HSE06 run on Pb6SSe2Te3 [P3m1, trigonal], Sb substitutional on Pb (site 1 of 6), 1-in-18 replacement finished: calculated maximum gap around the Fermi energy = 0.766 eV, calculated gap between the highest occupied and lowest unoccupied levels = 0.000 eV